First-principles data

B3 Ba2 N6 Na1 Sr2 (space group Fmmm), on the lattice of NaSr2Pb2B3N6 / rev-vdW-DF2 / orientationally averaged effective hole mass (harmonic average) 0.666 mₑ
Hf2GeSiO8 (space group P-4m2) / DFT (PBEsol) / ε(0) 24.5
Mg2Ag3Cd3 (space group P-6m2), +0.8% uniaxial strain along [1-100] / PET-OMAD-S (machine-learned potential) / atomic volume 18.4 Å³ per atom
Br (space group Immm) / rev-vdW-DF2 / electronic density of states near the Fermi level (within about 0.2 eV) 0.685 states/eV per atom / Fermi velocity averaged over the Fermi surface 6.856 10⁵ m/s / total energy with respect to the Cmce structure 80.67 meV atom⁻¹